Relaxed structures from a DFT study of Cu substituting for Al at the coincidence interface of RhAl(110) with O-terminated α-quartz SiO2(0001)

They can include metastable forms and reference structures, such as a clean host or a free molecule. Learned potentials proposed many of the starting structures, and made any amorphous part.

A slab (Al60CuO72Rh61Si30, net moment 0.1 μB), relaxed in r2SCAN with the first 38 atoms held:
224
Lattice="0 8.4245 0 -14.8926 0 0 0 0 36.87" pbc="T T F"
Si -5.125 2.963 15.341
Si -7.641 7.001 15.289
Si -2.621 7.114 15.312
Si -10.2 2.523 15.372
Si -0.187 2.791 15.373
Si -12.622 6.789 15.406
O -1.437 8.027 15.895
O -3.936 3.695 16.121
O -11.61 2.44 16.175
O -14.025 6.661 16.205
O -8.972 6.839 16.205
O -6.437 7.47 16.239
O -1.427 2.673 16.416
O -6.325 2.757 16.416
O -9.073 2.814 16.507
O -14.063 3.468 16.507
O -3.625 6.866 16.564
O -11.574 7.216 16.624
Al -0.347 7.653 17.193
Al -12.498 3.417 17.413
Al -9.851 7.687 17.483
Al -3.614 3.521 17.828
Al -6.742 3.625 17.899
Al -0.682 3.595 17.859
Al -6.664 7.776 17.946
Al -9.608 3.59 18.023
Al -3.731 7.873 18.018
Rh -2.101 1.332 18.122
Al -12.581 7.77 18.12
Rh -14.122 1.272 18.214
Rh -8.294 1.284 18.189
Rh -11.154 1.368 18.217
Rh -5.258 1.433 18.183
Rh -11.219 5.459 18.215
Rh -14.065 5.607 18.196
Rh -8.239 5.644 18.19
Rh -5.18 5.597 18.221
Rh -2.212 5.625 18.195
O -2.751 1.035 6.499
O -8.439 1.499 6.645
O -6.135 5.409 6.628
O -11.154 5.582 6.606
O -4.104 1.058 6.682
O -13.624 1.512 6.815
O -1.944 4.702 6.778
O -10.154 6.41 7.567
O -5.232 6.354 7.576
O -12.614 2.353 7.748
O -7.537 2.224 7.769
Si -8.527 0.997 8.18
Si -3.43 1.279 8.244
Si -6.109 5.15 8.224
Si -11.075 5.219 8.18
Si -2.045 4.264 8.331
Si -13.467 1.124 8.382
O -2.78 2.787 8.406
O -10.401 3.881 8.716
O -7.963 8.016 8.658
O -12.765 8.185 8.82
O -2.747 8.322 8.807
O -5.372 3.909 8.883
O -9.788 1.351 9.118
O -0.625 3.974 9.096
O -2.641 5.586 9.11
O -4.755 1.387 9.22
O -7.346 5.526 9.182
O -12.265 5.624 9.189
O -14.658 1.446 9.415
Si -10.301 2.715 9.815
Si -7.878 6.906 9.822
Si -2.874 7.042 9.807
Si -12.751 6.986 9.907
Si -5.294 2.706 9.957
Si -0.334 2.789 10.14
O -11.739 2.402 10.496
O -9.327 6.581 10.476
O -14.213 6.782 10.521
O -4.344 6.966 10.496
O -6.758 2.419 10.594
O -1.681 2.394 10.93
O -9.271 3.175 10.969
O -1.808 7.323 11.013
O -6.887 7.452 10.974
O -4.261 3.161 11.122
O -11.749 7.338 11.129
O -14.118 3.273 11.211
Si -5.421 7.315 11.644
Si -12.656 2.884 11.743
Si -7.829 2.985 11.664
Si -10.259 7.104 11.69
Si -0.361 7.159 11.69
Si -2.863 2.931 11.886
O -9.689 0.086 12.223
O -7.355 4.411 12.238
O -5.077 0.289 12.392
O -12.022 4.199 12.415
O -14.749 0.049 12.514
O -2.446 4.347 12.542
O -12.723 1.697 12.84
O -0.384 5.97 12.782
O -5.463 6.131 12.751
O -7.978 1.952 12.901
O -10.267 6.045 12.926
O -3.006 1.811 13.031
Si -8.834 0.704 13.44
Si -6.4 4.995 13.406
Si -13.698 0.651 13.589
Si -4.081 0.746 13.585
Si -11.129 4.848 13.581
Si -1.36 4.96 13.559
O -5.506 3.806 14.017
O -0.426 3.776 14.144
O -3.324 7.839 14.069
O -7.843 8.046 14.074
O -10.203 3.737 14.289
O -12.768 7.931 14.273
O -9.878 1.15 14.602
O -7.311 5.573 14.606
O -12.121 5.423 14.739
O -14.468 1.421 14.796
O -4.811 1.446 14.835
O -2.077 5.683 14.8
Al -0.717 1.443 20.142
Al -6.707 1.459 20.132
Al -3.685 1.47 20.08
Rh -2.199 3.542 20.116
Rh -14.124 3.568 20.133
Al -6.684 5.681 20.123
Al -3.691 5.668 20.148
Al -0.727 5.673 20.112
Al -9.66 1.449 20.171
Al -12.637 1.462 20.167
Rh -11.14 3.546 20.187
Rh -8.149 3.574 20.158
Rh -5.186 3.569 20.156
Al -12.631 5.651 20.19
Al -9.665 5.677 20.161
Rh -14.134 7.744 20.19
Rh -11.118 7.767 20.185
Rh -8.162 7.779 20.185
Rh -5.187 7.797 20.158
Rh -2.219 7.8 20.168
Al -12.636 3.562 22.227
Al -9.659 3.568 22.229
Al -6.661 3.571 22.227
Al -3.695 3.566 22.205
Al -0.711 3.566 22.194
Rh -2.206 5.667 22.243
Al -12.634 7.777 22.221
Al -9.637 7.78 22.248
Al -6.684 7.787 22.222
Al -3.688 7.791 22.21
Al -0.728 7.778 22.228
Rh -14.123 1.458 22.256
Rh -11.144 1.46 22.288
Rh -8.164 1.48 22.274
Rh -5.182 1.465 22.252
Rh -2.21 1.481 22.256
Rh -14.129 5.672 22.27
Rh -11.139 5.677 22.279
Rh -8.158 5.672 22.274
Rh -5.187 5.69 22.255
Rh -14.122 3.574 24.333
Rh -5.184 3.579 24.335
Rh -2.206 3.582 24.33
Al -3.697 5.68 24.342
Rh -14.121 7.789 24.335
Rh -5.189 7.789 24.34
Rh -2.213 7.788 24.326
Al -12.643 1.468 24.374
Al -9.658 1.471 24.374
Al -6.662 1.472 24.36
Al -3.689 1.473 24.363
Al -0.723 1.468 24.353
Rh -11.142 3.578 24.355
Rh -8.164 3.575 24.353
Al -12.634 5.68 24.355
Al -9.646 5.679 24.366
Al -6.675 5.681 24.361
Al -0.721 5.682 24.356
Rh -11.137 7.785 24.352
Rh -8.16 7.794 24.355
Rh -14.136 1.454 26.427
Rh -11.146 1.47 26.434
Rh -8.162 1.468 26.425
Rh -5.181 1.483 26.427
Rh -2.194 1.463 26.428
Rh -14.107 5.698 26.399
Rh -11.137 5.679 26.421
Rh -8.164 5.684 26.428
Rh -5.188 5.67 26.413
Rh -2.218 5.696 26.392
Al -12.64 3.574 26.475
Al -9.655 3.574 26.49
Al -6.686 3.576 26.473
Al -3.69 3.576 26.466
Al -0.706 3.567 26.452
Al -12.615 7.792 26.46
Al -9.655 7.788 26.49
Al -6.667 7.788 26.485
Al -3.717 7.794 26.454
Al -0.721 7.804 26.477
Rh -14.124 3.663 28.442
Rh -2.198 3.674 28.441
Rh -11.153 3.555 28.479
Rh -8.166 3.571 28.48
Rh -5.191 3.57 28.484
Rh -14.105 7.69 28.479
Rh -2.234 7.69 28.474
Rh -11.15 7.797 28.48
Rh -8.159 7.785 28.48
Rh -5.179 7.791 28.466
Al -12.776 1.474 28.642
Al -9.655 1.463 28.619
Al -6.658 1.467 28.627
Al -3.565 1.453 28.649
Al -12.603 5.666 28.638
Al -9.666 5.679 28.623
Al -6.656 5.677 28.63
Al -0.722 5.665 28.589
Al -3.729 5.671 28.673
Rh -0.691 1.505 28.837
Al -0.736 8.129 30.333
Cu -3.645 3.331 30.407
